First-principles data

At the GGA-PBEsol level, triclinic Nb₈As₅P₃ (P1, #1) (remark: doubtful: it includes the strain energy of another functional's geometry) shows an energy of mixing from NbP and NbAs in the I41md structure of 12.74 meV/atom.